{"formula": "indium diffusing through bulk rhodium", "xc": "r²SCAN", "remark": "this method missed its lab check", "total activation energy for diffusion [eV]": 3.43}
{"formula": "phosphorus diffusing through bulk molybdenum", "xc": "r²SCAN", "remark": "this method missed its lab check", "total activation energy for diffusion [eV]": 4.04}
{"formula": "Mg hopping along the coincidence-site interface of Cu(111) with Si-terminated cubic 3C-SiC(111)", "case": "13:9 coincidence cell, rotation angle 13.9°, SiC strained by -1.4% and -1.4%", "xc": "r²SCAN", "remark": "this method missed its lab check; an idealized interface", "Q ∥ [1̄01] (incl. any defect formation) [eV]": 1.71, "Q ∥ [12̄1] (incl. any defect formation) [eV]": 1.71, "change in diffusion activation energy from bulk to boundary (direction of lowest activation energy) [eV]": -0.08, "activation energy in the easiest direction minus the bulk value, plus the segregation energy [eV]": -0.34}
{"formula": "molybdenum diffusing through bulk iridium", "xc": "PBEsol", "remark": "the same calculation in r2SCAN missed its lab check", "total activation energy for diffusion [eV]": 4.96}
{"formula": "B interface diffusion at the Cu(111) ∥ TaN(0001) CSL interface (WC-type TaN, N termination)", "case": "4:3 coincidence cell, rotation angle 30°, TaN strained by -0.6% and -0.6%", "xc": "PBEsol", "remark": "the same calculation in r2SCAN missed its lab check; an idealized interface", "Q ∥ [1̄01] (incl. any defect formation) [eV]": 1.47, "Q ∥ [12̄1] (incl. any defect formation) [eV]": 1.47, "change in diffusion activation energy from bulk to boundary (direction of lowest activation energy) [eV]": 0.50, "activation energy in the easiest direction minus the bulk value, plus the segregation energy [eV]": -1.02}
{"formula": "GB diffusion of C in fcc Cu, Σ9 (221)[11̄0] symmetric tilt boundary", "xc": "PBEsol", "remark": "the same calculation in r2SCAN missed its lab check", "Q ∥ [11̄0] (incl. any defect formation) [eV]": 0.37, "Q ∥ [114̄] (incl. any defect formation) [eV]": 1.24, "change in diffusion activation energy from bulk to boundary (direction of lowest activation energy) [eV]": -0.82, "activation energy in the easiest direction minus the bulk value, plus the segregation energy [eV]": -1.57}
{"formula": "W transport along the (112̄3)/[11̄00] symmetric tilt grain boundary in hexagonal close-packed Ru", "xc": "r²SCAN", "remark": "this method missed its lab check", "Q ∥ [11̄00] (incl. any defect formation) [eV]": 2.76, "Q ∥ [112̄2̄] (incl. any defect formation) [eV]": 3.00}
{"formula": "GB diffusion of Mg in fcc Al, Σ9 (221)[11̄0] symmetric tilt boundary", "xc": "PBEsol", "remark": "the same calculation in r2SCAN missed its lab check", "Q ∥ [114̄] (incl. any defect formation) [eV]": 0.96}